Simulation summary

r2SCAN gives L10 NiPt [P4/mmm] a density of states at the Fermi level with spin-orbit coupling of 1.00 per eV per atom and an atomization energy per atom with SOC of 4.98 eV atom⁻¹.

r2SCAN gives NiAuF [Pmn2_1] a density of states at the Fermi level with spin-orbit coupling of 0.27 per eV per atom.

r2SCAN+rVV10 gives tin sesquiselenide [P-3m1] a density of states at the Fermi level with spin-orbit coupling of 0.32 per eV per atom.

r2SCAN gives W3Mn20C6 [R-3m] a density of states at the Fermi level with spin-orbit coupling of 0.61 per eV per atom and an atomization energy per atom with SOC of 4.50 eV atom⁻¹.

r2SCAN gives full-Heusler YPd2Pb a density of states at the Fermi level with spin-orbit coupling of 0.45 per eV per atom.

r2SCAN gives SrIr2 [Fd-3m] a density of states at the Fermi level with spin-orbit coupling of 0.91 per eV per atom.

r2SCAN gives Bi2InS4 [Pbam] a density of states at the Fermi level with spin-orbit coupling of 0.51 per eV per atom.

r2SCAN predicts that shandite-type Rh3Tl2S2 has a density of states at the Fermi level with spin-orbit coupling of 0.62 per eV per atom.

r2SCAN predicts that SmPtP [P-6m2] has a density of states at the Fermi level with spin-orbit coupling of 0.43 per eV per atom.

r2SCAN predicts that CaAuAs [P63/mmc] has a density of states at the Fermi level with spin-orbit coupling of 0.03 per eV per atom.

r2SCAN predicts that Hf6Zn6O [Fd-3m] has a density of states at the Fermi level with spin-orbit coupling of 0.79 per eV per atom and an atomization energy per atom with SOC of 4.36 eV atom⁻¹.

r2SCAN+rVV10 gives Cu2HgSnTe2Se2 [C2] a density of states at the Fermi level with spin-orbit coupling of 0.011 per eV per atom.